Simulation summary

| Compound | Space group | Theory | Result | experiment |
|---|---|---|---|---|
| monoclinic Ba2Ca13Pt6In3 | C2/m, No. 12 | r²SCAN | volume 29.0 Å³/atom | - |
| layered perovskite lanthanum dititanate | P21, No. 4 | r²SCAN | density 5.76 g/cm³; energy above competing phases -27 meV/atom; cohesive energy 7.01 eV/atom | density 5.6 g/cm³ |